Calculated properties

Si(111) with one H on each top Si atom, etch step (*Si)3SiH + H2(g) → (*Si)2SiH2 + *SiH (H2 breaking the Si-Si back bond), 1.15 nm² supercell
functional: HSE06-D3(BJ)//r2SCAN+rVV10
remark: r2SCAN+rVV10 missed its lab check on barriers
activation barrier (from the adsorbed state): 2.82 eV
transition-state energy (relative to the separated reactants): 2.78 eV
reverse barrier: 1.97 eV

zinc-blende SiGe (space group F-43m), interstitial Fe, an ordered alloy, charge +1, spin 3/2, about C3v symmetry, nucleus: Si with 4 Ge at 2.38 to 2.44 Å and 1 Fe at 2.50 Å, 2.5 Å from the atom with the most spin
functional: r2SCAN on HSE06 geometries
net spin on the atom (in its Voronoi cell): 0.013 electrons

InGaZnO4 in a low-density amorphous state at 5.24 g/cm³, O atom (bonded to 2 In, 1 Ga and 1 Zn; 3.03 Å from the defect) at interstitial H (charge +1; as a hydroxyl; nearest metals Ga at 2.3 Å, Zn at 2.6 Å, Zn at 2.8 Å, Ga at 3.3 Å and In at 3.5 Å)
functional: r2SCAN
remark: not checked against measurements; a learned potential made the glass; without the cell's charged background, about 0.2 eV higher per unit of positive charge; with the core hole its sign may differ
initial-state O 1s binding-energy shift (relative to its element's mean in the defect-free film): 0.61 eV
initial-state O 1s binding-energy shift (relative to the same atom without the defect): 0.41 eV

splitting of an adsorbed NCCN molecule into 2 CN adspecies on Ru(10-15)
functional: rev-vdW-DF2
remark: not checked against measurements
reaction energy (each species adsorbed separately): -1.91 eV

perovskite SrTiO3 with 5 Hf for Ti in 8 formula units, one quasi-random cell, stress-free
functional: r2SCAN+rVV10
remark: not checked against measurements
energy relative to 0.375 perovskite SrTiO3 + 0.625 perovskite SrHfO3: 61.8 meV per formula unit

dissociative electron ionisation of an isolated TaOI molecule giving neutral TaO, I⁺ and 2 outgoing electrons
functional: CCSD(T)//ωB97X-D3(BJ)
remark: not checked against measurements; includes a large, rough spin-orbit shift; a ground state's spin is unsure
thermochemical threshold energy at 0 K: 12.98 eV

In-Ga-O in the amorphous phase (In:Ga at. ratio 1:5), O atom (bonded to 3 Ga; 2.68 Å from the defect) at interstitial H (charge -1; as H on metal; nearest metals Ga at 1.5 Å, Ga at 2.8 Å, Ga at 3.1 Å, Ga at 3.3 Å and In at 3.4 Å)
functional: HSE06 on r2SCAN geometries
remark: such values missed their lab check; a learned potential made the glass; usually not the lowest form at this charge
quadrupole coupling C_Q of ¹⁷O: 5.30 MHz

silanol-terminated SiO2 (α-cristobalite, (101) face) with 4.9 single ≡Si–OH sites per nm², C atom (in C4H12NO3Si; bonded to 3 H and Si; one of 2 alike) of the adsorbed product of the step O-SiMe2(NMe2)* + O3 → O-SiMe2(NMeCH2-OOOH)* (earlier: SiMe2(NMe2)2 binds at O-H and loses NMe2 as HNMe2), coverage 0.61 × 10¹⁴ cm⁻²
functional: HSE06 ΔSCF on r2SCAN+rVV10 geometries
remark: not checked against measurements; the product may have lower forms
core-level C 1s binding-energy shift (relative to C bonded to 3 H and Si in gaseous SiMe2(NMe2)2): 0.24 eV

reactant complex of the gas-phase ligand exchange Mo(CH2CHCH2)Cp(CO)2 + AlCl3 → MoCpCl(CO)2 + Al(CH2CHCH2)Cl2, in the singlet electronic state
functional: ωB97X-D3(BJ)
Al-C distance (bond that the reaction forms): 3.82 Å
Al-C Mayer bond order (bond that the reaction forms): 0.00

two-atom system of uncharged Mo and Xe in free space, lowest electronic state obtained, classical binary collision, repulsive part of the potential only, molybdenum on xenon at rest, incident energy in the lab frame
functional: scalar-relativistic r2SCAN
remark: not checked against measurements
nuclear stopping cross section (at 173 eV): 488 eV Å²
nuclear stopping cross section (at 519 eV): 915 eV Å²
nuclear stopping cross section (at 1731 eV): 1650 eV Å²
nuclear stopping cross section (at 5192 eV): 2670 eV Å²

the reaction CHCCH* → CHC* + CH* on Rh(111)
functional: harmonic transition-state theory on RPBE//rev-vdW-DF2
log10 of the forward rate constant in s⁻¹ (200 °C): -0.2
log10 of the forward rate constant in s⁻¹ (300 °C): 2.2
log10 of the forward rate constant in s⁻¹ (400 °C): 3.8
log10 of the backward rate constant in s⁻¹ (300 °C, per site at unit coverages): 1.8

reaction Ti(CH2)(CH3)Cp2* → Ti(CH3)Cp2* + CH2* on Al-terminated Al3Ti(110)
functional: rev-vdW-DF2
remark: this method puts whole depositions too far uphill
reaction energy (each species adsorbed separately): -0.02 eV

self-trapped-hole peroxide center with net charge +2 in amorphous In-Zn mixed oxide ([In]:[Zn] = 1:2), within a few Å of an O site at E_V, original Zn–O bond distances 1.93/1.97/2.00/2.03 Å
functional: r2SCAN
remark: a learned potential made the glass; not checked against measurements, and a related check on crystals missed; one site in one model; the holes would rather be in the valence band
transition level below conduction band (+2/0): 1.42 eV
transition level above valence band (+2/0): -0.31 eV

an isolated pair of neutral Ti and Se atoms, lowest electronic state found, relative to the separate atoms
functional: scalar-relativistic PBE0
remark: not checked against measurements
interaction energy (0.6 Å apart): 712.7 eV
interaction energy (0.7 Å apart): 434.1 eV
interaction energy (0.8 Å apart): 276.4 eV
interaction energy (0.9 Å apart): 177.4 eV
interaction energy (1 Å apart): 113.3 eV
interaction energy (1.1 Å apart): 72.16 eV

clean NiSi(010) surface (indexed in Pnma with b as the shortest axis), surface Si atom (bonded to 3 Ni, and to F and N of the adsorbate; 0.3 Å above the adsorbate-free surface's top heavy atom) beside reacted NF3 (split into N (on Ni and Si) and 3 × F (on Si)), coverage 0.89 × 10¹⁴ cm⁻²
functional: r2SCAN+rVV10
remark: the thin slab distorts; the surface is metastable, as it has a lower form; other products may be lower
shortest bond length Si-Ni: 2.37 Å
longest bond length Si-Ni: 2.43 Å
bond length Si-F (to the adsorbate): 1.60 Å
bond length Si-N (to the adsorbate): 1.76 Å

amorphous-phase Si4O5N2, reaction Si-O + NH3 → Si-NH2 + H-O of one molecule with one Si-O bond, at a typical Si–O–Si linkage of 124°, breaking bond 1.62 Å, target Si bonded to 3 O and 1 N, leaving O to 2 Si
functional: r2SCAN on r2SCAN+rVV10 geometries
remark: not checked against measurements; a learned potential made the glass
energy of the molecule beside the bond before it reacts (relative to the free gas and the empty glass): -0.02 eV

clean Mo(110), ordered monolayer of the thiol C8H18S (R-SH → RS* + ½ H2, R = octyl), 3.58 molecules/nm², 1 per cell
functional: r2SCAN+rVV10 on rev-vdW-DF2 geometries
remark: not checked against measurements
reaction energy per molecule (from the uncoated surface and the gas, negative if favourable): -3.30 eV
work function of the uncoated surface: 4.76 eV

dissociative attachment process e + ReO3F → F + ReO3⁻ in the gas phase
functional: CCSD(T)//ωB97X-D3(BJ)
remark: not checked against measurements; some of this molecule's thresholds have a large triples correction
thermochemical threshold energy at 0 K: 1.89 eV

intermediate in the gas-phase ligand-exchange reaction Al(CH3)2Cl + AlI3 → Al(CH3)ClI + Al(CH3)I2, singlet spin state, old bonds retained alongside the new
functional: ωB97X-D3(BJ)
Al-C distance (bond that the reaction breaks): 2.13 Å
Al-C Mayer bond order (bond that the reaction breaks): 0.56
Al-I distance (bond that the reaction breaks): 2.59 Å
Al-I Mayer bond order (bond that the reaction breaks): 0.75
Al-I distance (bond that the reaction forms): 2.62 Å
Al-I Mayer bond order (bond that the reaction forms): 0.65

thermal ALD of Ir on Ir(111) from IrCl(CO)3, then O2, then H2, doses: 10 Pa for 2 s then 100 Pa for 10 s then 100 Pa for 10 s, with 5 s purges
functional: a mean-field microkinetic model on r2SCAN+rVV10//rev-vdW-DF2 (worse than guessing on published processes)
remark: this model missed its lab check; the model has no sink for the precursor's carbon, so any that stays limits growth; self-limited growth
net Ir growth per cycle (100 °C): 0.24 atoms/nm²
net Ir growth per cycle (200 °C): 9.5 atoms/nm²
net Ir growth per cycle (300 °C): 12 atoms/nm²

a rearranged form of fluorinated β-Ga2O3(010), with terminal F and bridging F, after adsorbing 2.9 HF per nm², 1.37 nm² cell
functional: rev-vdW-DF2//r2SCAN+rVV10
remark: a rebuilt layer, which a real surface needn't reach
shift of the vacuum level from the unmodified surface (against the potential deep in the slab): -1.07 eV

(111) surface of copper, initially bare, with 4.6 bromine atoms added per square nanometer, recoil ejection of Br from the surface, Br atom 0.01 Å below the topmost atom, with 3 Br-Cu bonds to the surface, recoil along the outward surface normal, 0.66 nm² cell, 0 K
functional: r2SCAN molecular dynamics
remark: not checked against measurements
outward kinetic energy left to the Br once it has escaped (estimated after a recoil of 3.613 eV): 0.17 eV
outward kinetic energy left to the Br once it has escaped (estimated after a recoil of 4.843 eV): 1.44 eV

polar orthorhombic (Pca21) Hf0.5Zr0.5O2 with Ca on 3.12% of the cation sites and compensating vacancies on 1.56% of the O sites, stress-free, one quasi-random Zr16Hf15CaO63 cell, single domain, axis 1 the long one and 3 along the polarization as counted from fluorite
functional: HSE06
remark: not checked against measurements
piezoelectric constant e33: -1.16 C/m²
piezoelectric constant e31: -1.61 C/m²
piezoelectric constant e32: -1.52 C/m²
piezoelectric constant e15: -0.26 C/m²
piezoelectric constant e24: 0.55 C/m²

phosphosilicate glass with one P to eight Si (modelled as Si32P4O74), one He atom, at one cell's lowest site, centred 2.97 Å from the nearest atom of the undisturbed glass, closest contact He to O 2.98 Å
functional: r2SCAN+rVV10
remark: not checked against measurements; the glass is a bond-switching model
solution energy (from the free gas, negative if bound): -0.04 eV
zero-point correction to the solution energy: 0.02 eV

two-atom system of uncharged Zr and Nb in free space, lowest electronic state found, relative to the separated-atom limit
functional: scalar-relativistic MP2
remark: not checked against measurements; less sure, as one determinant describes the pair poorly; far from CCSD(T), as second order isn't enough
interaction energy (2 Å apart): -4.875 eV

two-atom system of uncharged O and Ar in free space, b = 0 trajectory on the lowest electronic state found, as a function of relative translational energy
functional: scalar-relativistic Hartree-Fock
remark: not checked against measurements
distance of closest approach (at 1000 eV): 0.3443 Å
distance of closest approach (at 3000 eV): 0.210 Å

hcp Co (space group P63/mmc), Cu on Co's site
functional: RPBE
remark: this method missed its lab check
relaxation volume: 1.1 Å³
slope of the formation energy with tensile biaxial strain in the (001) plane: -17 meV/%
slope of the formation energy with tensile strain under uniaxial stress along [100]: -5 meV/%

wurtzite GaN (space group P63mc, #186), O interstitial defect, neutral charge state, defect density 1×10²⁰ cm⁻³
functional: r2SCAN + T-matrix and Boltzmann transport
remark: this method missed its lab check; rough, as an atom is too loosely held to be harmonic
mean phonon-defect scattering rate (1 THz): 0.54 ns⁻¹
mean phonon-defect scattering rate (1.5 THz): 3.8 ns⁻¹
mean phonon-defect scattering rate (2 THz): 21 ns⁻¹
mean phonon-defect scattering rate (3 THz): 130 ns⁻¹
mean phonon-defect scattering rate (4 THz): 53 ns⁻¹
mean phonon-defect scattering rate (6 THz): 44 ns⁻¹

gaseous tris(tert-butyl)gallium (Ga(tBu)3), Ga atom (bonded to 3 C), free molecule
functional: RPBE ΔSCF on r2SCAN+rVV10 geometries
remark: its lab check passed, but lacked some of these elements; its calibration, in a metal, may not carry over
core-level Ga 2p3/2 binding energy (from the vacuum level, calibrated to one measured line): 1122.36 eV

wurtzite Al0.75Sc0.25N doped with 16.7% La on the cation sites, (0001) film with ε_xx = ε_yy = -3% in the film plane, one Al28Sc12La8N48 SQS supercell, all dipoles reversed together via the layered hexagonal structure
functional: r2SCAN+rVV10
volume per cation site (at the transition state): 25.86 Å³
c/a ratio (at the transition state): 1.719
theoretical band gap (at the transition state): 1.99 eV

monoclinic ZrO2, N at the O position, charge 0, spin 1/2, on the O site with 3 Zr at a mean 2.09 Å, about C1 symmetry, nucleus: Zr with 6 O at 2.05 to 2.27 Å and 1 N at 2.12 Å, 2.12 Å from the atom with the most spin
functional: DD-PBE0 on HSE06 geometries
remark: this charge is never the stable one; the isotropic part lacks core polarization
axial ⁹¹Zr hyperfine coupling b (A∥ = a + 2b): -0.89 MHz

4H-SiC (space group P63mc, #186), N interstitial defect, 4H polytype, charge 0, spin 1/2, about Cs symmetry, nucleus: Si with 4 C at 1.87 to 1.89 Å, 3.09 Å from the atom with the most spin
functional: HSE06
remark: the isotropic part lacks core polarization
isotropic ²⁹Si hyperfine coupling a: -8.57 MHz
axial ²⁹Si hyperfine coupling b (A∥ = a + 2b): -0.69 MHz